Calculated properties

Within PBE0-D3(BJ)//ωB97X-D3(BJ), the gas-phase ion-pair formation e⁻ + Si(NMe2)4 → Si(NMe2)3⁺ + NMe2⁻ + e⁻ (remark: not checked against measurements) is found to have a thermochemical threshold at 0 K of 8.57 eV.